Compound, Space group, Method, Result
Sc6Ge5Se18, "P-3m1, trigonal", r²SCAN+rVV10, shear elastic modulus 12 GPa; modulus of elasticity in tension 32 GPa
ZrBa4O6, "R-3c, rhombohedral", r2SCAN, net magnetization 0.00 μB/atom
Ga3CuLu2, "P3m1, trigonal", r2SCAN, E_form -0.63 eV per atom
TiIn2Ag2Te4, "P42/mcm, tetragonal", r²SCAN+rVV10, volume per atom 31.3 Å³/atom
ordered Ba1.5Sr0.5ZrNbO6, "R-3, rhombohedral", r2SCAN, E_form -3.25 eV per atom
ordered Mg1.25Cd0.75HfO4, "C2, monoclinic", HSE06, computed lowest direct bandgap 4.83 eV
Gd3SbO7, Cmcm, r2SCAN, incompressibility 165 GPa
GaSrBaSbO6, "F-43m, cubic", r²SCAN+rVV10, volume per atom 12.5 Å³/atom